DFT-HSE06 run on Ca4SnP (calcium tin phosphide) [P4/mmm, #123], tin-site bismuth (Bi_Sn), sublattice concentration 1/4 finished: density of states within about 0.4 eV of the Fermi level = 0.340 states/eV per atom
r2SCAN+D3(BJ) run on HfNb3O6 (hafnium niobium oxide) [R-3, #148], hafnium-site lutetium (Lu_Hf), sublattice concentration 1/4 (remark: doubtful: the moment doesn't fit the electron count, so bands are partly filled on this k-mesh) finished: net spin moment of the cell = 0.778 μB, largest spin moment on one atom = 0.062 μB